Computed values

formula	symmetry	case	method	remark	result
orthorhombic ordered TiGe1.5Si0.5	Pmma, No. 51	interstitial Co atom	r2SCAN	-	E_b of one added Co atom -0.36 eV; ΔV_rel(Co_i) 12.4 Å³; difference in total cell magnetic moment (with minus without one interstitial Co atom) 0.00 Bohr magnetons
orthorhombic YTa2N4	Cmcm, No. 63	interstitial Co atom	r2SCAN	-	E_b of one added Co atom -1.16 eV; ΔV_rel(Co_i) 6.9 Å³; difference in total cell magnetic moment (with minus without one interstitial Co atom) 0.00 Bohr magnetons
orthorhombic Nb5Ge	Cmmm, No. 65	interstitial Co atom	r2SCAN	-	E_b of one added Co atom -1.98 eV; ΔV_rel(Co_i) 15.9 Å³; difference in total cell magnetic moment (with minus without one interstitial Co atom) 0.00 Bohr magnetons
tetragonal Pd7In	I4/mmm, No. 139	interstitial Co atom	r2SCAN	-	E_b of one added Co atom -2.42 eV; ΔV_rel(Co_i) 22.3 Å³; difference in total cell magnetic moment (with minus without one interstitial Co atom) 7.64 Bohr magnetons
tetragonal ZnBeGe2N4	I-4, No. 82	interstitial Co atom	r2SCAN	with the framework broken	E_b of one added Co atom -5.03 eV
cubic MgZr3N	Pm-3m, No. 221	interstitial Co atom	r2SCAN	-	E_b of one added Co atom -1.17 eV; ΔV_rel(Co_i) 6.5 Å³; difference in total cell magnetic moment (with minus without one interstitial Co atom) 0.00 Bohr magnetons
hexagonal Hf2Se (dihafnium selenide)	P6_3/mmc, No. 194	interstitial Co atom	r2SCAN	-	E_b of one added Co atom -1.28 eV; ΔV_rel(Co_i) 17.1 Å³; difference in total cell magnetic moment (with minus without one interstitial Co atom) 0.00 Bohr magnetons
GaN (gallium(III) nitride)	-	interstitial Co atom	r2SCAN	-	E_b of one added Co atom -5.99 eV; ΔV_rel(Co_i) 13.2 Å³; difference in total cell magnetic moment (with minus without one interstitial Co atom) 1.18 Bohr magnetons
CuGa5O8	F-43m	interstitial Co	r2SCAN	with the framework broken	E_b of one added Co atom -3.23 eV
hexagonal Hf5Si3N	P6_3/mcm, No. 193	interstitial Co atom	PBEsol	-	E_b of one added Co atom -1.98 eV; ΔV_rel(Co_i) 13.5 Å³; difference in total cell magnetic moment (with minus without one interstitial Co atom) 0.00 Bohr magnetons